Computed values

[binary-encounter-Bethe (BEB) theory on G0W0 levels//ωB97X-D3(BJ)] gaseous OsF6, name: osmium hexafluoride (remark: not checked against measurements): total electron-impact ionization cross section at 15 eV = 0.0979 Å², total electron-impact ionization cross section at 20 eV = 1.37 Å², total electron-impact ionization cross section at 30 eV = 4.88 Å², total electron-impact ionization cross section at 50 eV = 8.74 Å², total electron-impact ionization cross section at 70 eV = 10.4 Å², total electron-impact ionization cross section at 100 eV = 11.3 Å²
[binary-encounter-Bethe (BEB) theory on G0W0 levels//ωB97X-D3(BJ)] gaseous (SiF3)2O, name: hexafluorodisiloxane (remark: not checked against measurements): total electron-impact ionization cross section at 15 eV = 0.00298 Å², total electron-impact ionization cross section at 20 eV = 1.07 Å², total electron-impact ionization cross section at 30 eV = 4.78 Å², total electron-impact ionization cross section at 50 eV = 9.04 Å², total electron-impact ionization cross section at 70 eV = 10.9 Å², total electron-impact ionization cross section at 100 eV = 11.9 Å²